| compound | symmetry | theory | result |
|---|---|---|---|
| hexagonal Nb2Ni12P7 | P-6, no. 174 | DFT-r2SCAN | ε2^inter(0.5 eV) 53; ε2^inter(0.75 eV) 53; ε2^inter(1 eV) 46; ε2^inter(1.25 eV) 33; ε2^inter(1.5 eV) 27; ε2^inter(2 eV) 18 |
| tetragonal RuSb2Zr5 | I4/mcm, no. 140 | DFT-r2SCAN | ε2^inter(3 eV) 15; ε2^inter(5 eV) 11 |
| cubic MnPtRhSc | F-43m, no. 216 | DFT-r2SCAN | ε2^inter(3 eV) 10; ε2^inter(5 eV) 10 |
| tetragonal Pt8W | I4/mmm, no. 139 | DFT-r2SCAN | ε2^inter(0.5 eV) 88; ε2^inter(0.75 eV) 69; ε2^inter(1 eV) 61; ε2^inter(1.25 eV) 56; ε2^inter(1.5 eV) 57; ε2^inter(2 eV) 38 |
| TaNb2In | Cmmm | DFT-r2SCAN | ε2^inter(0.5 eV) 53; ε2^inter(0.75 eV) 33; ε2^inter(1 eV) 32; ε2^inter(1.25 eV) 34; ε2^inter(1.5 eV) 28; ε2^inter(2 eV) 22 |
| tetragonal Mg4RhZn | I4/mcm, no. 140 | DFT-r2SCAN | ε2^inter(0.5 eV) 38; ε2^inter(0.75 eV) 31; ε2^inter(1 eV) 19; ε2^inter(1.25 eV) 20; ε2^inter(1.5 eV) 23; ε2^inter(2 eV) 13 |
| La4RhSe2S | P2/m | r²SCAN+rVV10 | ε2^inter(0.5 eV) 32; ε2^inter(0.75 eV) 20; ε2^inter(1 eV) 11; ε2^inter(1.25 eV) 7.3; ε2^inter(1.5 eV) 7.7; ε2^inter(2 eV) 6.4 |
| orthorhombic B2BaRh2 | Fddd, no. 70 | DFT-r2SCAN | ε2^inter(3 eV) 11; ε2^inter(5 eV) 6.4 |
| cubic Ba2FeInO6 | Fm-3m, no. 225 | r²SCAN+U | ε2^inter(0.5 eV) 1.7; ε2^inter(0.75 eV) 7.9; ε2^inter(1 eV) 16; ε2^inter(1.25 eV) 11; ε2^inter(1.5 eV) 5.2; ε2^inter(2 eV) 2.1 |
| tetragonal AuCuLaSn2 | P4/nmm, no. 129 | DFT-r2SCAN | ε2^inter(3 eV) 12; ε2^inter(5 eV) 7.2 |
| hexagonal PdTc3 | P6_3/mmc, no. 194 | DFT-r2SCAN | ε2^inter(0.5 eV) 57; ε2^inter(0.75 eV) 51; ε2^inter(1 eV) 65; ε2^inter(1.25 eV) 44; ε2^inter(1.5 eV) 49; ε2^inter(2 eV) 54 |
| Y3Ga4 | Cmcm | DFT-r2SCAN | ε2^inter(0.5 eV) 95; ε2^inter(0.75 eV) 59; ε2^inter(1 eV) 30; ε2^inter(1.25 eV) 26; ε2^inter(1.5 eV) 18; ε2^inter(2 eV) 14 |